When the band of the bend of OH bonded to Si (mixed with the Si-O stretch of OH bonded to Si; the lower in wavenumber of 2 such; 3 modes per cell) at the reacting site after the step Hf-O-H* + TiCl4 → Hf-O-TiCl3* + HCl (earlier: HfCl4 binds at O-H and loses Cl as HCl, then H2O replaces the grafted group's Cl with OH, releasing HCl (three times)) on α-cristobalite SiO2(101) with a single-silanol density of 4.9 nm⁻² (cell area 1.6 nm²) is calculated with PBEsol (remark: not checked against measurements; the product may have lower forms; rough, from few k-points), the IIR per cell (in-plane, x + y) is 280 km/mol.
When the band of the antisymmetric Ru-N stretch of NH bonded to three Ru (2 modes per cell) at the reacting site after the step NH2* → NH* + H* (earlier: NH2 is adsorbed alone) on bare (0001)-oriented Ru (cell area 1.0 nm²) is calculated with rev-vdW-DF2 (remark: not checked against measurements; the product may have lower forms), the infrared intensity per cell for polarization perpendicular to the surface is 0.0 km/mol.
We ran r²SCAN+rVV10 on the band of the C-C stretch of CH bonded to two C and Hf (mixed with the bend of CH bonded to two C and Hf; the higher in wavenumber of 2 such; 2 modes per cell) at the reacting site after the step HfCp(NMe2)3 → Hf(C5H5)(NMe2)2* + NMe2* on clean Si(100)-p(2×2) with buckled dimers (cell area 1.2 nm²) (remark: not checked against measurements; the product may have lower forms) and found that its infrared intensity per cell for polarization perpendicular to the surface is 1.1 km/mol.
We ran r²SCAN+rVV10 on the band of the bend of OH bonded to Ga (mixed with the bend of OH bonded to two Zn; one mode per cell) at the reacting site before the step O-SiH3* + H2O → O-SiH2(OH)* + H2 (earlier: SiH3(NiPr2) binds at O-H and loses NiPr2 as HNiPr2) on amorphous InGaZnO4 with 6.9 OH per nm² (1.2 nm² cell) (remark: not checked against measurements; one small patch, and a learned potential made the glass) and found that its infrared intensity per cell for polarization perpendicular to the surface is 6.0 km/mol.
When the band of the N-H stretch of hydrogen-bonded NH2 bonded to Si (the higher in wavenumber of 2 such; one mode per cell) at the reacting site before the step N-H* + N-Hf(NH2)3* → (N)2Hf(NH2)2* + NH3 (earlier: HfCl4 binds at N-H and loses Cl as HCl, then NH3 replaces the grafted group's Cl with NH2, releasing HCl (three times)) on β-Si3N4(0001) with 6.0 NH2/nm² and 6.0 NH/nm² (cell area 1.5 nm²) is calculated with rev-vdW-DF2 (remark: not checked against measurements), the infrared intensity per cell for polarization perpendicular to the surface is 27 km/mol.
We ran rev-vdW-DF2 on the band of the Al-O stretch of OH bonded to two Al (mixed with the bend of OH bonded to two Al; 2 modes per cell) at the reacting site before the step O-H* + O-Hf(OH)3* → (O)2Hf(OH)2* + H2O (earlier: HfCl4 binds at O-H and loses Cl as HCl, then H2O replaces the grafted group's Cl with OH, releasing HCl (three times)) on (0001)-oriented α-Al2O3 with a hydroxylated surface (15.3 bridging OH sites/nm²) (cell area 1.4 nm²) (remark: not checked against measurements; less sure, as it couples to atoms that were held) and found that its infrared intensity per cell for polarization perpendicular to the surface is 3.6 km/mol.
When the band of the symmetric C-H stretch of CH3 bonded to N (2 modes per cell) at the reacting site after the step SiMe3(NMe2) → SiMe3* + NMe2* on bare GaN(10-10) (1.0 nm² cell) is calculated with PBEsol (remark: not checked against measurements; the product may have lower forms; rough, from few k-points), the IIR per cell (in-plane, x + y) is 240 km/mol.
We ran rev-vdW-DF2 on the band of the symmetric C-H stretch of CH3 bonded to C (one mode per cell) at the reacting site after the step O-H* + AlEt3 → O-AlEt2* + C2H6 on hydroxylated m-HfO2(-111) (2.3 terminal OH and 2.3 μ-OH per nm²) (cell area 1.3 nm²) (remark: not checked against measurements; the product may have lower forms) and found that its infrared intensity per cell for polarization perpendicular to the surface is 2.0 km/mol.
We ran r²SCAN+rVV10 on the band of the symmetric C-H stretch of CH3 bonded to three Mo (one mode per cell) at the reacting site before the step Me* → CH2* + H* (earlier: Me is adsorbed alone) on bare (110)-oriented Mo (cell area 1.1 nm²) (remark: not checked against measurements) and found that its infrared intensity per cell for polarization perpendicular to the surface is 0.2 km/mol.
When the band of the skeletal bend at N bonded to two C, Ge and Hf (mixed with the Ge-N stretch of N bonded to two C, Ge and Hf; skeletal bend at Hf bonded to two Ge and three N; one mode per cell) at the reacting site after the step Hf(NMe2)4 → Hf(NMe2)3* + NMe2* on bare Ge(100), with buckled dimers (p(2×2)) (1.3 nm² cell) is calculated with PBEsol (remark: not checked against measurements; another conformer than in r2SCAN+rVV10; the product may have lower forms), the infrared intensity per cell for polarization perpendicular to the surface is 2.5 km/mol.